| crystal | symmetry | case | functional | result |
|---|---|---|---|---|
| InNbPt6 | P4/mmm | - | PBEsol+DMFT | maximum long-time d-shell magnetic moment in the paramagnetic phase 0.030 μ_B; instantaneous d-shell moment (maximum over sites) 1.688 μ_B |
| MnNi5RhTa | Pmmm | - | PBEsol+DMFT | maximum long-time d-shell magnetic moment in the paramagnetic phase 3.664 μ_B; instantaneous d-shell moment (maximum over sites) 3.802 μ_B |
| Nb2MoVS8 | P-6m2 | Sb substituting for S (site 1 of 4), 12.5% Sb | PBEsol+DMFT | maximum long-time d-shell magnetic moment in the paramagnetic phase 0.541 μ_B; instantaneous d-shell moment (maximum over sites) 1.831 μ_B |
| Co4RhTi | F-43m | - | PBEsol+DMFT | maximum long-time d-shell magnetic moment in the paramagnetic phase 0.666 μ_B; instantaneous d-shell moment (maximum over sites) 1.606 μ_B |
| NaO6Pb2Ru | P21/c | (001) face, film thickness 16.1 Å | PBEsol+DMFT | maximum long-time d-shell magnetic moment in the paramagnetic phase 1.223 μ_B; instantaneous d-shell moment (maximum over sites) 1.938 μ_B |
| AlCo2Ni | I-4m2 | (100) face, film thickness 5.4 Å | PBEsol+DMFT | maximum long-time d-shell magnetic moment in the paramagnetic phase 1.361 μ_B; instantaneous d-shell moment (maximum over sites) 1.761 μ_B; quasiparticle mass renormalization 2.923 |
| AgCl6KRu | P312 | - | PBEsol+DMFT | maximum long-time d-shell magnetic moment in the paramagnetic phase 1.755 μ_B; instantaneous d-shell moment (maximum over sites) 2.128 μ_B |
| Mn3Cr5Co4Ge4 | P-43m | - | PBEsol+DMFT | maximum long-time d-shell magnetic moment in the paramagnetic phase 2.572 μ_B; instantaneous d-shell moment (maximum over sites) 2.956 μ_B |